With GGA-PBEsol, we obtain for a neutral niobium antisite on the nickel site (NbNi) in Nb-Co-Ni compound NbCo₄Ni in F-43m (24-site supercell, all Δμ = 0 relative to the elemental phases) a ΔEf of -0.79 eV. Calculations on the neutral lead vacancy (VPb) (site 2 of 2) in lead tin sulfide Pb₃Sn₂S₅ in Immm (30-site supercell, all Δμ = 0 relative to the elemental phases) with HSE06 hybrid DFT (remark: doubtful: it includes the strain energy of another functional's geometry) yield a ΔEf of 1.18 eV. Calculations on a neutral Co-on-Ga antisite in HfCo2Ga in Fm-3m (32-atom cell, from the pure elements) with GGA-PBEsol yield a ΔEf of 1.95 eV. With PET-MAD-S 1.6 (machine-learned potential), we obtain for a neutral strontium self-interstitial (Srᵢ) in strontium zinc aluminum silicide Sr₄Zn₂AlSi₅ in P-6m2 (36-site supercell, all Δμ = 0 relative to the elemental phases) a ΔEf of 2.39 eV. With r2SCAN meta-GGA, we obtain for the neutral nitrogen vacancy (VN) (next to 1 In, 2 Sc and 3 Y) in yttrium scandium indium nitride Y₃Sc₃In₂N₈ in P2/m (32-site supercell, all Δμ = 0 relative to the elemental phases) a ΔEf of 3.58 eV. With BEEF-vdW, we obtain for a neutral Cu-on-Fe antisite in Fe2Ni9Cu in P4/mmm (48-atom cell, from the pure elements) (remark: doubtful: it includes the strain energy of another functional's geometry) a ΔEf of 0.51 eV. With r2SCAN meta-GGA, we obtain for the neutral indium vacancy (VIn) (site 3 of 8) in gold indium antimonide Au₅In₈Sb₂ in Cm (45-site supercell, all Δμ = 0 relative to the elemental phases) a ΔEf of 0.45 eV. With HSE06 hybrid DFT, we obtain for a neutral gallium antisite on the indium site (GaIn) in a sheet of ordered In₀.₂₅Ga₀.₇₅Se₀.₇₅S₀.₂₅ (32-site supercell, all Δμ = 0 relative to the elemental phases) (remark: doubtful: it includes the strain energy of another functional's geometry) a ΔEf of -0.33 eV.